Calculated properties

formula, system, theory, remark, NQCC C_Q for ¹⁷O [MHz]
amorphous InGaZnO4 of low density (4.75 g/cm³), "O atom (bonded to 1 In, 1 Ga and 2 Zn; 2.71 Å from the defect) at an O vacancy holding one H (charge -1; as H on metal; the missing O was bonded to 2 In, 1 Ga and 1 Zn; nearest metals Ga at 1.7 Å, Zn at 2.6 Å, In at 2.6 Å, In at 3.0 Å and Zn at 3.4 Å)", HSE06 on r2SCAN geometries, "such values missed their lab check; a learned potential made the glass; it may ionize in a larger cell; metals trap two of the electrons, and in HSE06 such forms are almost never as stable as charge +1; includes a lasting rearrangement of the glass", 2.31